According to RPBE ΔSCF on r²SCAN+rVV10 geometries, a Si atom (bonded to 3 H, and to 2 Ni of the surface; one of 2 alike) of intact adsorbed Si2H6 on bare NiSi (010) substrate (Pnma axes, b < a, c) (areal coverage of 0.89 per square nanometer) (remark: its lab check passed, but had no case like this; the thin slab distorts; the surface is metastable, as it has a lower form; at best metastable, as a reacted form is lower) has a core-level Si 2p3/2 binding energy (from the Fermi level, calibrated to one measured line) of 99.90 eV and a core-level Si 2p3/2 binding-energy shift (relative to the substrate's own line) of 0.23 eV.

According to HSE06 ΔSCF on r²SCAN+rVV10 geometries, a surface Si atom (bonded to 3 Si, and to Cl of the adsorbate; 0.4 Å below the adsorbate-free surface's top heavy atom) beside intact adsorbed AlMe2Cl on clean Si(100)-p(2×2) surface with asymmetric dimers (areal coverage of 0.85 per square nanometer) (remark: its lab check passed, but had no case like this; partly dissociated, with a bond stretched by over 18%; at best metastable, as a reacted form is lower) has a core-level Si 2p3/2 binding energy (from the vacuum level of the adsorbate-free surface, calibrated to one measured line) of 105.15 eV and a core-level Si 2p3/2 binding-energy shift (relative to the substrate's own line) of 0.85 eV.

At the HSE06 ΔSCF on r²SCAN+rVV10 geometries level, a surface Si atom (bonded to 3 C, and to Si of the adsorbate; 0.1 Å above the adsorbate-free surface's top heavy atom) beside the adsorbed product of the step Si-H* + SiMe3(NMe2) → Si-SiMe3* + HNMe2 on Si-terminated (0001) surface of 4H-SiC with one hydrogen atom adsorbed on each terminal Si (areal coverage of 1.02 per square nanometer) (remark: its lab check passed, but had no case like this; the product may have lower forms) shows a core-level Si 2p3/2 binding energy (from the vacuum level of the adsorbate-free surface, calibrated to one measured line) of 105.39 eV and a core-level Si 2p3/2 binding-energy shift (relative to the substrate's own line) of -0.25 eV.

According to RPBE ΔSCF on r²SCAN+rVV10 geometries, a surface Si atom (bonded to 3 Co and 2 Si, and to Cl and Mo of the adsorbate; 0.1 Å above the adsorbate-free surface's top heavy atom) beside reacted MoCl5 (split into Cl3Mo (on Co and Si), Cl (on Co and Si) and Cl (on Si)) on (111)-oriented CoSi2 with a bare surface ending in the atomic planes Si, Co, Si (areal coverage of 0.91 per square nanometer) (remark: its lab check passed, but had no case like this; other products may be lower) has a core-level Si 2p3/2 binding energy (from the Fermi level, calibrated to one measured line) of 99.74 eV and a core-level Si 2p3/2 binding-energy shift (relative to the substrate's own line) of 0.25 eV.

According to HSE06 ΔSCF on r²SCAN+rVV10 geometries, a Si atom (bonded to O and 3 C) of intact adsorbed SiMe3(OMe) on dehydrated a-SiO2 (strained, exposed Si sites, 1.4 free OH nm⁻²) (areal coverage of 0.69 per square nanometer) (remark: its lab check passed, but had no case like this; one small patch, and a learned potential made the glass; the surface is metastable, as it has a lower form) has a core-level Si 2p3/2 binding energy (from the vacuum level of the adsorbate-free surface, calibrated to one measured line) of 107.88 eV and a core-level Si 2p3/2 binding-energy shift (relative to the substrate's own line) of -0.97 eV.

According to r²SCAN ΔSCF on r²SCAN+rVV10 geometries, a surface Si atom (bonded to 4 Ti and Si, and to Hf of the adsorbate; level with the adsorbate-free surface's top heavy atom; one of 2 alike) beside intact adsorbed Hf(NMe2)4 on bare C54-TiSi2(001) (coverage 0.64 per nm²) (remark: its lab check passed, but had no case like this; the thin slab distorts; the surface is metastable, as it has a lower form) has a core-level Si 2p3/2 binding energy (from the Fermi level, calibrated to one measured line) of 98.97 eV, a core-level Si 2p3/2 binding-energy shift (relative to the substrate's own line) of -0.01 eV, an initial-state part of the Si 2p3/2 shift (relative to the substrate's own line) of 0.11 eV and a final-state (screening) part of the Si 2p3/2 shift (relative to the substrate's own line) of -0.12 eV.

According to r²SCAN ΔSCF on r²SCAN+rVV10 geometries, a Si atom (in H4NSi; bonded to 2 H and N, and to N of the surface) of the adsorbed product of the step N-SiH2I* + NH3 → N-SiH2(NH2)* + HI (earlier: SiH2I2 binds at N-H and loses I as HI) on β-Si3N4(0001) surface with 6.0 NH2 and 6.0 NH groups per nm² (areal coverage of 0.67 per square nanometer) (remark: its lab check passed, but had no case like this; the product may have lower forms) has a core-level Si 2p3/2 binding energy (from the vacuum level of the adsorbate-free surface, calibrated to one measured line) of 105.39 eV, a core-level Si 2p3/2 binding-energy shift (relative to the substrate's own line) of 0.72 eV, an initial-state part of the Si 2p3/2 shift (relative to the substrate's own line) of 0.08 eV and a final-state (screening) part of the Si 2p3/2 shift (relative to the substrate's own line) of 0.64 eV.